DFT results

According to PBEsol, monoclinic Al2B3As3P2 (Cm, monoclinic) has a formation energy referenced to the Cm phases of Al2B3P5 and Al2B3As5 of 21.65 meV/atom.